r2SCAN+rVV10 run on amorphous HfSiO4, reaction Hf-O + H2 → Hf-H + H-O of one molecule with one Hf-O bond, at one 2.1 Å bond picked for a low transition state, with the attacked Hf bonded to 5 O, and the leaving O to 3 Hf at angles of 97° and 108° to the bond (remark: a learned potential made the glass; the attacked bond doesn't fully break) finished: ZPE correction to ΔE_rxn (relative to the separated gas molecule and glass) = 0.21 eV
r2SCAN+rVV10 run on H/InN(0001), with the reaction site excluded from the H coverage, reaction In(CH3)3(g) + NH2* → NH(In(CH3)2)* + CH4(g) (exchange with a surface group; the two bonds swap partners) at a surface In atom, θ(H) = 3/4, H adsorbed on a neighbouring In atom, in-plane cell area 1.30 nm² (remark: the surface rearranged as it relaxed) finished: TS distance between the In and N atoms that become bonded = 3.25 Å, TS distance between the C and H atoms that become bonded = 1.38 Å, transition-state interatomic distance of the In–C bond broken in the reaction = 2.45 Å, transition-state interatomic distance of the N–H bond broken in the reaction = 1.39 Å, lower bound on the magnitude of the imaginary frequency at the transition state = 1304 cm⁻¹
TASK run on oxygen interstitial close to the amorphous SiO2/amorphous InGaZnO4 interface, 0.4 Å into the amorphous InGaZnO4 from interface 2, bonded to 1 O + 1 Si at charge +1, bonded to 1 Si + 1 Zn at charge -2 (remark: one site in one model; the glass itself may hold the carrier; the defect moves or rebonds away from this site; not converged with the cell's size; the same calculation in HSE06 missed its lab check) finished: E_t − E_v (0/-2), a-InGaZnO4 = 0.60 eV
B3LYP-D4/C-PCM run on reaction of Si(NHSiH3)F2-NHSiH3 (SiN cluster model) with liquid water to break the Si-N bond, microsolvated by 3 additional waters, in pure water, associative channel (remark: this method missed its lab check; ωB97M-V's Si-N barriers are far below those from measured etch rates) finished: Gibbs free energy increase at 25 °C between the two points that define the ωB97M-V barrier = 36.0 kJ mol⁻¹
rev-vdW-DF2 run on bond-breaking step that turns adsorbed CH3CNCH3 into adsorbed CH3CNCH2 plus hydrogen adatom on Al/Rh-terminated RhAl(110) (remark: this method missed its lab check) finished: reaction barrier measured from the adsorbed reactant = 1.30 eV
scalar-relativistic MP2 run on free pair of neutral technetium and cesium atoms, lowest-energy state found, zero impact parameter, as a function of c.m. collision energy (remark: not checked against measurements) finished: minimum interatomic separation R_min in a collision at 1000 eV = 0.716 Å, minimum interatomic separation R_min in a collision at 3000 eV = 0.516 Å
rev-vdW-DF2 run on reaction Mo(CH2CHCH2)Cp(CO)2(g) + 8 H2O(g) → Mo(s) + 10 CO(g) + 13 H2(g) (remark: this method missed its lab check, putting depositions too far uphill) finished: reaction energy from total electronic energies = 15.02 eV, reaction free energy at 200 °C with each gas at 1 bar = 3.24 eV, reaction free energy at 300 °C with each gas at 1 bar = 1.38 eV, reaction free energy at 400 °C with each gas at 1 bar = -0.50 eV
PBEsol run on ZrO2 (polar orthorhombic, Pca2_1) co-doped with Y on 3.12% and Ga on 3.12% of cation sites, with charge-compensating vacancies on 1.56% of the O sublattice, no applied stress, random alloy modelled by one Zr30YGaO63 SQS, single-domain, axis convention: 1 the longest axis, 3 parallel to P on the fluorite-referenced branch (remark: not checked against measurements) finished: piezoelectric modulus e33 = -1.26 C/m², piezoelectric modulus e31 = -1.06 C/m², piezoelectric modulus e32 = -1.55 C/m², piezoelectric modulus e15 = -0.13 C/m², piezoelectric modulus e24 = 0.82 C/m²
r2SCAN run on a-InZnO (In:Zn = 2:1), O atom (bonded to 3 In and 1 Zn; 3.34 Å from the defect) at interstitial H (charge +1; as a hydroxyl; nearest metals Zn at 2.4 Å, In at 2.7 Å, In at 2.7 Å, Zn at 2.8 Å and In at 2.9 Å) (remark: not checked against measurements; a learned potential made the glass; includes a lasting rearrangement of the glass; without the cell's charged background, about 0.2 eV higher per unit of positive charge; with the core hole its sign may differ) finished: initial-state O 1s core-level binding energy shift relative to the O average in the defect-free film = -0.32 eV, defect-induced initial-state shift in the O 1s binding energy of the same atom = -0.12 eV
r2SCAN+rVV10 run on wurtzite GaN with 16.7% Zn and 16.7% Zr on the cation sublattice, (0001) layer biaxially strained by 0%, one quasi-random Ga32Zn8Zr8N48 structure, one polar domain (remark: not checked against measurements) finished: second-order elastic constant C11 = 292 GPa, second-order elastic constant C12 = 138 GPa, second-order elastic constant C13 = 116 GPa, second-order elastic constant C33 = 269 GPa, second-order elastic constant C44 = 76 GPa
r2SCAN run on oxygen vacancy (V_O) in amorphous gallium zinc oxide with Ga:Zn = 5:1, 174-atom model no. 4 (remark: a learned potential made the glass; not checked against measurements) finished: mean relative energy of all O-site configurations, each locally relaxed only, vs. the lowest-energy structure found, charge +2 = 1.42 eV, standard deviation of the energy over all O sites at charge +2, each only locally relaxed = 0.71 eV
r2SCAN run on TiN (Fm-3m, no. 225), pure shear stress on the (110) plane in the [001] direction finished: strain perpendicular to the slip plane at a shear strain of 21% = -0.5 %, strain perpendicular to the slip plane at a shear strain of 24.5% = -0.6 %, strain perpendicular to the slip plane at a shear strain of 28% = -0.8 %